First-principles data

When tetragonal Fe3Co2Ni (space group P4mm, No. 99) is calculated with GGA-PBEsol, the ΔH_f is 0.1 eV per atom. When monoclinic La12Ag2AuZn6Al3 (space group C2/m, No. 12) is calculated with r²SCAN, the ΔH_f is -0.4 eV per atom. We ran GGA-PBEsol on Magnéli phase Ti5O9 (remark: doubtful) and found that its ΔH_f is -3.1 eV per atom. Experimentally, it has a formation enthalpy of -4319.5 kJ/mol (298 K). When tetragonal Zr5Ru (space group P4/mmm, No. 123) is calculated with LDA (remark: doubtful: it includes the strain energy of another functional's geometry), the ΔH_f is -0.2 eV per atom. When monoclinic Pb8Se3Te2S3 (space group P2/m, No. 10) is calculated with LDA (remark: doubtful: it includes the strain energy of another functional's geometry), the ΔH_f is -0.4 eV per atom. We ran MACE-MPA-0 (machine-learned potential) on Fe4Ni5 (space group I4/mmm) and found that its ΔH_f is 0.0 eV per atom. We ran MACE-MPA-0 (machine-learned potential) on monoclinic NaLi3Mn2Br4Cl4 (space group Pm, No. 6) and found that its ΔH_f is -1.5 eV per atom. We ran RPA@r²SCAN on monoclinic BaSbAs2 (space group C2/m, No. 12) and found that its ΔH_f is -0.7 eV per atom. We ran WC on orthorhombic Na2LiLu3Rh3Sb3 (space group Imm2, No. 44) (remark: doubtful: it includes the strain energy of another functional's geometry) and found that its ΔH_f is -0.6 eV per atom. When tetragonal YPt2Ge2 (space group P4/nmm, No. 129) is calculated with r²SCAN, the ΔH_f is -0.9 eV per atom. We ran rMS-RPBEl on monoclinic Mo2Se3Te (space group Pm, No. 6) (remark: doubtful: it includes the strain energy of another functional's geometry) and found that its ΔH_f is -0.4 eV per atom. When Nb3VN4 (space group P3m1) is calculated with PET-OMAD-S (machine-learned potential), the ΔH_f is -0.9 eV per atom.